When the gas-phase dissociation YCl3(NHMe2)⁻ → YCl3⁻ + HNMe2 is calculated with ωB97M-V//ωB97X-D3(BJ) (remark: not checked against measurements), the dissociation energy at 0 K is 0.60 eV.

When the reaction Hf(MeCp)2Me(OMe) → C14H19HfO* + H* (by C-H scission; Hf(MeCp)2Me(OMe) = methoxo(methyl)bis(methylcyclopentadienyl)hafnium) at a full inhibitor layer of pyridine (bound by pyridine → pyridine*; 2.5 per nm²), less one molecule per cell, on bare Ru(0001) (1.57 nm² cell) is calculated with optB88-vdW//r2SCAN+rVV10 (remark: not checked against measurements), the reaction energy (from the separated reactants to the adsorbed products) is -1.77 eV.

When a surface Ir atom (bonded to 9 Ir, and to O of the adsorbate; 1.2 Å below the adsorbate-free surface's top heavy atom) beside intact adsorbed acetylacetone (enol) on (111) surface of iridium with 25% of its fcc hollows occupied by oxygen in a 2×2 superstructure (surface coverage 0.98 nm⁻²) is calculated with PBEsol ΔSCF on r2SCAN+rVV10 geometries (remark: its lab check passed, but had no case like this; a bond of the surface opens), the core-level Ir 4f7/2 binding energy (from the Fermi level, calibrated to one measured line) is 60.82 eV and the core-level Ir 4f7/2 binding-energy shift (relative to the substrate's own line) is 0.01 eV.

We ran transition-state theory on HSE06-D3(BJ)//r2SCAN+rVV10 on the reaction O-H* + Hf(MeCp)2Me(OMe) → O-Hf(MeCp)2(OMe)* + CH4 (Hf(MeCp)2Me(OMe) = methoxo(methyl)bis(methylcyclopentadienyl)hafnium) on amorphous Al2O3 with 7.2 OH per nm² (2.22 nm² cell, gas at 10 Pa) (remark: r2SCAN+rVV10 missed its lab check on sticking probabilities; one patch of a glass that a learned potential made; the slab has a lower form) and found that its log10 of the reverse rate constant in s⁻¹ (250 °C) is -9.7 and its log10 of the reaction probability per collision (250 °C) is -2.1.

When polar orthorhombic (Pca21) Hf0.5Zr0.5O2 with Gd on 6.25% of the cation sites, Ce on 3.12% of the cation sites and compensating vacancies on 1.56% of the O sites (stress-free, one quasi-random Zr15Hf14Gd2CeO63 cell) is calculated with r2SCAN+rVV10, the volume per cation site is 34.18 Å³ and the mean polar displacement of the anions from their fluorite sites is 0.262 Å.

We ran r2SCAN + a Boltzmann size-effect model on B1 TiC (J ⟂ [10-1] within the (111) surface plane, single crystal, Fuchs-Sondheimer-type diffuse surfaces with p = 0) (remark: not checked against measurements; its bulk resistivity comes from a calculation that missed its lab check) and found that its square-wire resistivity at 295 K (5 nm wide) is 60.9 μΩ cm, its square-wire resistivity at 295 K (10 nm wide) is 35.9 μΩ cm and its square-wire resistivity at 295 K (20 nm wide) is 23.4 μΩ cm.

We ran ωB97M-V/SMD//B3LYP-D4 on hydrolysis of the Ga–O bond in the Ga2O3 cluster model GaF2(H2O)-OGa(OH)2(H2O) by H2O in aqueous solution (pure-water hydrolysis, 3 explicit water molecules added) (remark: this method missed its lab check; includes the metal's uptake of water; the metal may hold too few waters; forms with a further bridge, which can be much lower, were left out) and found that its Gibbs energy of the reactant complex relative to the separated reactants (25 °C) is -29.6 kJ/mol, its Gibbs energy of the transition state relative to the separated reactants (Ga-O breaks, 25 °C) is 11.9 kJ/mol and its Gibbs energy of the product complex relative to the separated reactants (25 °C) is -7.6 kJ/mol.

We ran r2SCAN+rVV10 on a freestanding (110)-oriented tetragonal HfO2 (P42/nmc) thin film with a thickness of 12 cation layers (bare slab, Miller indices for a 3.6 × 3.6 × 5.2 Å cell) (remark: not checked against measurements; it may have no barrier to the lower form; only metastable) and found that its surface energy (mean of both faces) is 2.07 J/m², its energy relative to the bulk monoclinic (P21/c) phase is 407.8 meV per cation, its energy above the lowest structure found for this film is 130 meV per cation and its magnitude of the difference between its faces' vacuum levels is 0.01 eV.

When the gas-phase reaction Ga(iPrCp)3 → Ga(iPrCp)2 + iPrCp is calculated with PBE0-D3(BJ) (remark: not checked against measurements; a species has a lower, rearranged form), the bond dissociation enthalpy at 298 K is 252.2 kJ/mol and the reaction entropy at 298 K and 1 bar is 245 J/(mol K).

When a Zn atom (bonded to 4 O; 3.18 Å from the defect) at interstitial H (charge -1; as a hydroxyl; nearest metals Zn at 2.4 Å, In at 2.5 Å, Zn at 2.6 Å, In at 2.6 Å and Zn at 2.8 Å) in amorphous indium zinc oxide with an atomic In:Zn ratio of 1:3 is calculated with DFT (r2SCAN) (remark: such values missed their lab check; a learned potential made the glass; metals trap two of the electrons, and in HSE06 such forms are almost never as stable as charge +1; includes a lasting rearrangement of the glass), the quadrupole coupling C_Q of ⁶⁷Zn is 9.9 MHz and the field-gradient asymmetry η is 0.57.

When wurtzite-type AlN with zinc substituted on 8.33% and titanium on 8.33% of the cation sites ((0001) growth plane, -3% biaxial strain, disorder represented by a single quasi-random Al40Zn4Ti4N48 supercell) is calculated with DFT (LDA) (remark: the same calculation in r2SCAN+rVV10 missed its lab check), the optical permittivity perpendicular to c is 5.01 and the optical permittivity along c is 5.52.

When the reaction AlCl2* → AlCl* + Cl* on Cu(111) is calculated with harmonic transition-state theory on rev-vdW-DF2 (remark: this method missed its lab check on barriers), the log10 of the forward rate constant in s⁻¹ (200 °C) is 9.4, the log10 of the forward rate constant in s⁻¹ (300 °C) is 10.0, the log10 of the forward rate constant in s⁻¹ (400 °C) is 10.3 and the log10 of the backward rate constant in s⁻¹ (300 °C, per site at unit coverages) is 11.9.